Calculated properties

r²SCAN predicts that orthorhombic Sc2CrC3 (space group Pbam, no. 55) has a spin wave stiffness of 285 meV Å² and an exchange stiffness of 1.9 pJ/m.
r²SCAN predicts that cubic Pd (palladium) (space group Fm-3m, no. 225) has a spin wave stiffness of 980 meV Å² and an exchange stiffness of 11 pJ/m.
r²SCAN gives Ba3CaPt2O9 (space group P-3m1) a spin wave stiffness of 492 meV Å² and an exchange stiffness of 1.9 pJ/m.
r²SCAN predicts that Ni2PtUO8 (space group Cmmm) has a spin wave stiffness of 369 meV Å² and an exchange stiffness of 4.4 pJ/m.
r²SCAN predicts that rhombohedral Rb4NaF6 (space group R-3c, no. 167) has a spin wave stiffness of 352 meV Å² and an exchange stiffness of 0.66 pJ/m.
r²SCAN predicts that Ba3Ga2NbO9 (space group P-3m1) has a spin wave stiffness of 624 meV Å² and an exchange stiffness of 1.3 pJ/m.
r²SCAN predicts that cubic ScNi4Pt (space group F-43m, no. 216) has a spin wave stiffness of 474 meV Å² and an exchange stiffness of 4.7 pJ/m.
r²SCAN predicts that rhombohedral double perovskite Ba2LaIrO6 has a spin wave stiffness of 376 meV Å² and an exchange stiffness of 1.9 pJ/m.
r²SCAN gives cubic Ra2LaIrO6 (space group Fm-3m, no. 225) a spin wave stiffness of 474 meV Å² and an exchange stiffness of 2.3 pJ/m.
r²SCAN predicts that rhombohedral Y2Co3Si (space group R-3m, no. 166) has a spin wave stiffness of 939 meV Å² and an exchange stiffness of 11 pJ/m.
r²SCAN gives cubic V2MnFe (space group Fm-3m, no. 225) (remark: may be wrong, to judge by measurements) a spin wave stiffness of 9020 meV Å² and an exchange stiffness of 67 pJ/m.
r²SCAN predicts that tetragonal ScMnFeC2 (space group I-4m2, no. 119) has a spin wave stiffness of 459 meV Å² and an exchange stiffness of 9.7 pJ/m.
r²SCAN predicts that tetragonal V4Ru5Ga (space group P4/mmm, no. 123) has a spin wave stiffness of 539 meV Å² and an exchange stiffness of 4.0 pJ/m.
r²SCAN gives monoclinic KAgRu2O8 (space group C2/m, no. 12) a spin wave stiffness of 161 meV Å² and an exchange stiffness of 0.69 pJ/m.
r²SCAN predicts that hexagonal TaCoGa (space group P-62m, no. 189) has a spin wave stiffness of 323 meV Å² and an exchange stiffness of 3.1 pJ/m.
r²SCAN predicts that LuNi2O4 (space group Fd-3m) has a spin wave stiffness of 314 meV Å² and an exchange stiffness of 4.7 pJ/m.
r²SCAN predicts that trigonal AcMnPtO6 (space group P312, no. 149) has a spin wave stiffness of 479 meV Å² and an exchange stiffness of 3.2 pJ/m.
r²SCAN predicts that tetragonal Hf2CrPd (space group P4/mmm, no. 123) has a spin wave stiffness of 903 meV Å² and an exchange stiffness of 5.7 pJ/m.
r²SCAN predicts that orthorhombic VCrRu (space group Amm2, no. 38) has a spin wave stiffness of 1900 meV Å² and an exchange stiffness of 20 pJ/m.
r²SCAN predicts that rhombohedral Hf2Co3Ir (space group R-3m, no. 166) has a spin wave stiffness of 652 meV Å² and an exchange stiffness of 12 pJ/m.
r²SCAN gives pyrite-type cobalt ditelluride a spin wave stiffness of 1620 meV Å² and an exchange stiffness of 9.8 pJ/m.
r²SCAN gives tetragonal Y2ScPd (space group P4/mmm, no. 123) a spin wave stiffness of 576 meV Å² and an exchange stiffness of 4.3 pJ/m.
r²SCAN gives hexagonal TaCoAl (space group P-62m, no. 189) a spin wave stiffness of 474 meV Å² and an exchange stiffness of 4.5 pJ/m.
r²SCAN gives rhombohedral Na4Cd3PaO8 (space group R-3m, no. 166) a spin wave stiffness of 533 meV Å² and an exchange stiffness of 1.0 pJ/m.
r²SCAN gives tetragonal Cs2IrI2Br4 (space group I4/mmm, no. 139) a spin wave stiffness of 534 meV Å² and an exchange stiffness of 0.69 pJ/m.
r²SCAN gives tetragonal TiVCrMn (space group P4mm, no. 99) a spin wave stiffness of 1960 meV Å² and an exchange stiffness of 28 pJ/m.
r²SCAN gives rhombohedral LaNiO3 a spin wave stiffness of 373 meV Å² and an exchange stiffness of 2.6 pJ/m.
r²SCAN gives tetragonal Ba2ScO4 (space group I4/mmm, no. 139) a spin wave stiffness of 771 meV Å² and an exchange stiffness of 2.7 pJ/m.